1. niobium tungsten molybdenum selenide (NbWMo₂Se₈) [No. 25]: DFT (PBEsol) (remark: doubtful: it includes the strain energy of another functional's geometry) formation energy -0.69 eV/atom
2. intermetallic Ca₂RhCuGa [No. 44], pressurized to 1.5 GPa: r2SCAN meta-GGA average volume per atom 20.1 Å3/atom
3. intermetallic Pt₄Ta₃Nb [No. 139]: r2SCAN meta-GGA average volume per atom 16.1 Å3/atom
4. magnesium lanthanum zinc phosphide (Mg₂LaZnP₃) [No. 194]: CAM-B3LYP average volume per atom 22.8 Å3/atom
5. lanthanum platinum germanide (La₂PtGe₃) [No. 25]: PET-OMat-S (machine-learned potential) average volume per atom 23.6 Å3/atom
6. scandium hafnium phosphide (ScHfP₂) [No. 123]: SevenNet-0 (machine-learned potential) formation energy -1.43 eV/atom
7. Rb₂OsO₂F₄ [No. 12], applied [010]–[100] shear of +2.25%: r2SCAN+D3(BJ)-ATM energy difference ΔE with respect to the unstrained lattice 0.451 meV/atom, shear stress component 0.399 GPa
8. strontium calcium telluride (Sr₄CaTe₅) [No. 139]: DFT (PBEsol) lowest optical phonon frequency at Γ (imaginary shown as negative) 30.54 1/cm, average ε_∞ 6.336, average κ_L at room temperature 6.501 W/m-K, phonon thermal conductivity κ_ph in the plane normal to c at room temperature 7.300 W/m-K, κ_l,avg (300 K, no isotope scattering) 6.661 W/m-K, n_∞ (orientational average) 2.517
9. magnesium zinc oxide (Mg₄Zn₃O₇) [No. 139], (001) biaxial strain, ε = -4.5%: DFT (PBEsol) (remark: without LO-TO splitting) highest optical phonon frequency at Γ 598 1/cm
10. Rb₂LaBiTeS₃ [No. 6]: DFT (PBEsol) transverse acoustic velocity v_T in polycrystalline form 1.979 km/s, Debye temperature derived from elastic moduli 207.7 K
11. AgCuAsO₄ [No. 82]: r2SCAN-L (remark: doubtful: the gap is so narrow that the bands may be inverted) CBM effective mass 2.13 m_e
12. ZrPd3 [Pm-3m], on the lattice of TiPd3: r2SCAN meta-GGA near-Fermi-level density of states (DOS, window half-width ≈ 0.2 eV) 0.300 states/eV per atom, ⟨v_F⟩ 3.127 10⁵ m/s, free-carrier plasma energy averaged over all directions 2.808 eV, directionally averaged resistivity–mean free path product 37.52 10⁻¹⁶ Ω m²